{"formula": "La4Y2C3Se3", "sg": "C2/m", "xc": "LDA", "remark": "doubtful: it includes the strain energy of another functional's geometry", "mixing energy relative to Y2CSe and La2CSe in the R-3m structure [meV/atom]": 27.23}